## acetic acid adsorbed on bare monoclinic HfO2(001), coverage 0.95 per nm², intact
r²SCAN+rVV10 results
remark: the surface is metastable, as it has a lower form; at best metastable, as a reacted form is lower in r2SCAN+rVV10; a bond of the surface opens
minimum O-Hf distance between adsorbate O and surface Hf: 1.99 Å
minimum C-O distance between adsorbate C and surface O: 1.41 Å
d_min(H···O) of O-H···O hydrogen bonds, adsorbate H to acceptor: 2.20 Å
largest change in C–O bond distance upon adsorption: 0.143 Å
largest change in O–H bond distance upon adsorption: 0.009 Å
largest Δd(C-C) on adsorption: 0.006 Å